Calculated properties

one Si atom on free-standing monolayer 1H-WS2 with two S vacancies, one in each face and as close as they can be / transition-state theory on RPBE-D3(0) on r²SCAN+rVV10 geometries (remark: not checked against measurements; bonds of the sheet break open; rough, by a factor of ten or more; no tunnelling) / decimal logarithm of the 25 °C crossing rate in s⁻¹ over the through-sheet barrier from the as-landed state: -36.5 / decimal logarithm of the 400 °C crossing rate in s⁻¹ over the through-sheet barrier from the as-landed state: -9.0